| crystal | case | method | remark | result |
|---|---|---|---|---|
| TiN(111), with a full layer of O in the places of the next N, and H on one O in three | reaction O-H* + Ru(EtCp)(NC4H4) → O-Ru(EtCp)* + pyrrole (Ru(EtCp)(NC4H4) = (ethylcyclopentadienyl)(pyrrolyl)ruthenium), 0.93 nm² cell, gas at 10 Pa | transition-state theory on optB88-vdW//r2SCAN+rVV10 | r2SCAN+rVV10 missed its lab check on sticking probabilities; a higher saddle may lie on the way; an unconfirmed saddle | Ea(from adsorbed state, 250 °C) in the Arrhenius rate law 1.46 eV; common logarithm of the forward reaction rate coefficient (per second, from the adsorbed state) at 250 °C -0.5; log10 of the reactive sticking probability at 250 °C -5.7 |
| clean (0001) surface of ruthenium | reaction AlH3(NMe3) → AlH2(NMe3)* + H* (AlH3(NMe3) = trihydrido(trimethylamine)aluminium) at a full inhibitor layer of aniline (bound by aniline → C6H6N* + ½ H2; 1.9 per nm²), A = 1.57 nm², P = 10 Pa | transition-state theory on r2SCAN+rVV10 | not checked against measurements; with estimated vibrations | Ea(from adsorbed state, 250 °C) in the Arrhenius rate law 0.24 eV; log10 of the forward prefactor in s⁻¹ at 250 °C, with the adsorbed state as the initial state 13.1; common logarithm of the forward reaction rate coefficient (per second, from the adsorbed state) at 250 °C 10.8; log10 of the reactive sticking probability at 250 °C 0.0 |
| amorphous Si3N4 with 4.3 NH2 and 4.3 NH per nm² | reaction N-H* + HfCl4 → N-HfCl3* + HCl at a full inhibitor layer of acetic acid (bound by AcOH + NH2* → C2H3O2* + NH3; 4.3 per nm²), less one molecule per cell,, 1.16 nm² cell, gas at 10 Pa | transition-state theory on optB88-vdW//r2SCAN+rVV10 | not checked against measurements; its edge-sharing tetrahedra may be unusually reactive; one patch of a glass that a learned potential made; the slab has a lower form; with estimated vibrations | Ea(from adsorbed state, 250 °C) in the Arrhenius rate law 1.52 eV; common logarithm of the forward reaction rate coefficient (per second, from the adsorbed state) at 250 °C -1.6; log10 of the back-reaction rate constant in s⁻¹ at 250 °C 12.3; log10 of the reactive sticking probability at 250 °C -0.1 |
| clean (110) surface of molybdenum | reaction FC6H4NH2 → C6H5FN* + H* (by N-H scission), A = 1.12 nm², P = 10 Pa | transition-state theory on r2SCAN+rVV10 | this method missed its lab check on sticking probabilities | Ea(from adsorbed state, 250 °C) in the Arrhenius rate law 0.73 eV; log10 of the forward prefactor in s⁻¹ at 250 °C, with the adsorbed state as the initial state 13.4; common logarithm of the forward reaction rate coefficient (per second, from the adsorbed state) at 250 °C 6.4; log10 of the back-reaction rate constant in s⁻¹ at 250 °C -0.7; log10 of the reactive sticking probability at 250 °C 0.0 |
| methylated a-SiO2 (SiOCH model) with 2.8 Si-CH3 and 1.4 OH per nm² | reaction O-H* + Ru(EtCp)2 → O-Ru(EtCp)* + EtCpH (Ru(EtCp)2 = bis(ethylcyclopentadienyl)ruthenium) at a full inhibitor layer of (diethylamino)trimethylsilane (bound by SiMe3(NEt2) + H* → SiC3H9* + C4H11N; 0.7 per nm²), A = 1.45 nm², P = 10 Pa | transition-state theory on rev-vdW-DF2//r2SCAN+rVV10 | not checked against measurements; one patch of a glass that a learned potential made; the slab may have a lower form; with estimated vibrations | Ea(from adsorbed state, 250 °C) in the Arrhenius rate law 2.41 eV; common logarithm of the forward reaction rate coefficient (per second, from the adsorbed state) at 250 °C -10.0; log10 of the back-reaction rate constant in s⁻¹ at 250 °C 7.1; Arrhenius activation energy for desorption of the gaseous product at 250 °C 1.28 eV; 250 °C desorption rate constant of the gaseous product, as log10(k/s⁻¹) 6.9; log10 of the reactive sticking probability at 250 °C -22.8 |
| amorphous TiO2 with 4.1×10¹⁴ OH/cm² | reaction O-H* + HfCl4 → O-HfCl3* + HCl at a full inhibitor layer of butanethiol (bound by BuSH + OH* → C4H9S* + H2O; 2.7 per nm²), A = 1.46 nm², P = 10 Pa | transition-state theory on r2SCAN+rVV10 | not checked against measurements; an unconfirmed saddle; one patch of a glass that a learned potential made; with estimated vibrations | Ea(from adsorbed state, 250 °C) in the Arrhenius rate law 1.06 eV; log10 of the forward prefactor in s⁻¹ at 250 °C, with the adsorbed state as the initial state 13.1; common logarithm of the forward reaction rate coefficient (per second, from the adsorbed state) at 250 °C 2.9; log10 of the back-reaction rate constant in s⁻¹ at 250 °C 12.2; log10 of the reactive sticking probability at 250 °C 0.0 |
| amorphous Al2O3 with 7.2 OH per nm², carrying the product of MoF6 → MoF5* + F* (with one of the surface's O pulled off it and onto the Mo in the product's settled form, so that the unit has no bond to the surface) | reaction MoOF5* + H2 → MoHOF4* + HF, 1.11 nm² cell, gas at 10 Pa | transition-state theory on optB88-vdW//r2SCAN+rVV10 | not checked against measurements; one patch of a glass that a learned potential made; the precursor's own reaction is doubtful; the slab has a lower form | Ea(from adsorbed state, 250 °C) in the Arrhenius rate law 1.69 eV; common logarithm of the forward reaction rate coefficient (per second, from the adsorbed state) at 250 °C -5.4; log10 of the back-reaction rate constant in s⁻¹ at 250 °C 4.1; Arrhenius activation energy for desorption of the gaseous product at 250 °C 0.52 eV; 250 °C desorption rate constant of the gaseous product, as log10(k/s⁻¹) 10.8; log10 of the reactive sticking probability at 250 °C -18.7 |
| amorphous HfO2 with 6.7×10¹⁴ OH/cm² | reaction O-H* + HfCp2Me2 → O-Hf(C5H5)2Me* + CH4 (HfCp2Me2 = bis(cyclopentadienyl)dimethylhafnium) at a full inhibitor layer of acetic acid (bound by AcOH + OH* → C2H3O2* + H2O; 6.7 per nm²), less one molecule per cell,, A = 1.19 nm², P = 10 Pa | transition-state theory on rev-vdW-DF2//r2SCAN+rVV10 | not checked against measurements; a surface atom is drawn up, over an unknown barrier; an unconfirmed saddle; one patch of a glass that a learned potential made; with estimated vibrations | Ea(from adsorbed state, 250 °C) in the Arrhenius rate law 1.37 eV; common logarithm of the forward reaction rate coefficient (per second, from the adsorbed state) at 250 °C -1.6; log10 of the back-reaction rate constant in s⁻¹ at 250 °C -10.6; log10 of the reactive sticking probability at 250 °C -14.3 |
| bare W(110) | reaction SiMe2(nBu)(NMe2) → C8H20NSi* + H* (by C-H scission; SiMe2(nBu)(NMe2) = butyl(dimethylamino)dimethylsilane), 1.13 nm² cell, gas at 10 Pa | transition-state theory on rev-vdW-DF2//r2SCAN+rVV10 | this method missed its lab check on sticking probabilities; crowded by its periodic images | Ea(from adsorbed state, 250 °C) in the Arrhenius rate law 0.20 eV; common logarithm of the forward reaction rate coefficient (per second, from the adsorbed state) at 250 °C 10.3; log10 of the back-reaction rate constant in s⁻¹ at 250 °C 0.2; log10 of the reactive sticking probability at 250 °C 0.0 |
| native oxide of Co metal (wurtzite CoO(0001) model, 5.7 bridging OH groups per nm²) | reaction O-H* + HfCl4 → O-HfCl3* + HCl at a full inhibitor layer of acetylacetone (enol) (bound by Hacac + OH* → C5H7O2* + H2O; 2.8 per nm²), A = 1.40 nm², P = 10 Pa | transition-state theory on rev-vdW-DF2//r2SCAN+rVV10 | not checked against measurements; from a constrained structure, not a true saddle; the products lie above the transition state; this method nearly closes the oxide's gap; with estimated vibrations | Ea(from adsorbed state, 250 °C) in the Arrhenius rate law 0.64 eV; common logarithm of the forward reaction rate coefficient (per second, from the adsorbed state) at 250 °C 6.9; log10 of the reactive sticking probability at 250 °C 0.0 |
| Si(100)-(2×1):H with one H per dimer atom | reaction Si-H* + GeCl4 → Si-Cl* + GeHCl3, A = 1.18 nm², P = 10 Pa | transition-state theory on r2SCAN+rVV10 | this method missed its lab check on sticking probabilities | Ea(from adsorbed state, 250 °C) in the Arrhenius rate law 1.34 eV; log10 of the forward prefactor in s⁻¹ at 250 °C, with the adsorbed state as the initial state 12.5; common logarithm of the forward reaction rate coefficient (per second, from the adsorbed state) at 250 °C -0.5; log10 of the back-reaction rate constant in s⁻¹ at 250 °C -4.0; log10 of the reactive sticking probability at 250 °C -14.2 |